amorphous InGaZnO4 of low density (4.75 g/cm³), Zn atom (bonded to 4 O at 1.94 to 2.03 Å), defect-free, quenched sample 4 by HSE06 on r2SCAN geometries (remark: such values missed their lab check; a learned potential made the glass) => quadrupole coupling C_Q of ⁶⁷Zn 43.2 MHz